According to rev-vdW-DF2, CC(O)CHC(O)O adsorbed on the Pt(111) surface has a d(C_ads–Pt_surf), shortest of 1.97 angstrom, a d(O_ads–Pt_surf), shortest of 2.12 angstrom, a longest C-C bond length in the adsorbate of 1.52 angstrom, a maximum C-O bond length within the adsorbate of 1.29 angstrom and an intramolecular C–H bond length of the adsorbed species of 1.10 angstrom.